Calculated properties

| Formula | Symmetry | Case | Method | Remark | Result |
|---|---|---|---|---|---|
| hexagonal GeSb4Te7 | P-3m1 | - | vdW-DF-cx | - | volume 30.8 Å³ per atom |
| FeMn3Sb4 | P-3m1 | - | r²SCAN | - | volume 21.1 Å³ per atom |
| barium iridate | Pnma | - | r2SCAN, for its lowest face | - | surface energy 0.55 J/m²; work function 2.87 eV |
| ZnCd2TeSe2 | P3m1 | - | r²SCAN | - | formation energy -0.66 eV per atom |
| V4RhS8 | P-1 | (100) facet | r²SCAN | - | adsorption energy of whole H2 in r2SCAN -0.13 eV |
| Al2MgGeP4 | I-42m | - | derived from HSE06, and from the study of doping limits (r2SCAN, against HSE06's band edges) | - | span between the two doping limits 0.67 eV |
| HfScAgSe2S2 | P4122 | (102) facet | r²SCAN | may be polar | surface energy 0.69 J/m² |
| PbAs2O6 | C2/c | - | G0W0 with spin-orbit coupling | - | calculated band gap 5.18 eV |
| Ti6N5 | C2/m | - | r²SCAN | - | shear modulus 161 GPa; Young's modulus 397 GPa |
| Sn8ZnLa16Ca7O48 | P-1 | - | HSE | - | calculated band gap 5.51 eV |
| Sn7Hf5O24 | P2 | - | r2SCAN+rVV10 | - | bulk modulus 198 GPa |
| ordered Cd0.5Zn0.5Te | R3m | hydrogen interstitial defect (H_{i}) | the study of a defect in HSE06 (with r2SCAN+rVV10's lattice and size correction) | - | defect's donor level by HSE06, below the conduction-band bottom 0.69 eV; defect's acceptor level by HSE06, above the valence-band top 1.01 eV; defect's deepest level by HSE06, from the nearer band edge 0.69 eV; formation energy of interstitial H⁺ at the valence-band top, from H2 gas, by HSE06 1.23 eV |